Task: estimate the r2SCAN result for Ga₂InN₃ (Cmc2₁).
Answer: avg. Bader vol. (In) 14.5 Å³, avg. Bader vol. (Ga) 9.4 Å³ and avg. Bader vol. (N) 14.1 Å³

Q: What does r2SCAN give for Ga₄Zn₃IrSr₂ (P-4m2)?
A: The principal component of the electric field gradient at the strontium site is 0.99 ×10²¹ V/m², the (Vxx − Vyy)/Vzz at the Sr site is 0.99, the Sr quadrupolar coupling magnitude is 7.30 MHz and the highest-frequency Sr NQR line is 1.11 MHz.